Computed values

Compound	System	Theory	Remark	Net Co growth per cycle (300 °C) [atoms/nm²]	Net Si growth per cycle (300 °C) [atoms/nm²]
three-pulse thermal ALD process for CoSi with CoH(PF₃)₄ first, SiCl₄ second and H₂ third on Co- and Si-co-terminated CoSi(100)	doses: 10 Pa for 2 s then 100 Pa for 10 s then 100 Pa for 10 s, with 5 s purges	a mean-field microkinetic model on optB88-vdW//rev-vdW-DF2 (worse than guessing on published processes)	this model missed its lab check; growth from the precursor alone may be false; no growth of CoSi; that may be false, as this functional puts deposition too far uphill	0.081	0.083